First-principles data

Within r2SCAN+D3(BJ), the (10-11) C8La surface [No. 191] (9.5 Å film) is found to have an E_surf of 1.69 J m⁻².

Within rev-vdW-DF2, the (100) Bi2GeRh3 surface [No. 36] (11.6 Å film) (remark: doubtful: it includes the strain energy of another functional's geometry) is found to have an E_surf of 0.82 J m⁻².

the (101) Co3Rh2 surface [No. 139] (7.7 Å film) was studied in PBEsol, where its E_surf equals 2.75 J m⁻².

the (110) CaZn5Zr4 surface [No. 123] (7.1 Å film) was studied in r2SCAN+SOC (remark: doubtful: it includes the strain energy of another functional's geometry), where its E_surf equals 1.49 J m⁻².

the (11-20) AsLaNZn surface [No. 160] (4.0 Å film) was studied in mBEEF (remark: doubtful: it includes the strain energy of another functional's geometry), where its E_surf equals 0.67 J m⁻².

Within vdW-DF-cx, the (100) LaNi2PSn surface [No. 129] (8.5 Å film) (remark: doubtful: it includes the strain energy of another functional's geometry) is found to have an E_surf of 1.43 J m⁻².

the (001) monoclinic GeO2 surface (9.6 Å film) was studied in rigid-ion Morse (force field), where its E_surf equals 2.03 J m⁻².

the (010) AuRbS2Se surface [No. 15] (12.4 Å film) was studied in PBEsol, where its E_surf equals 0.09 J m⁻².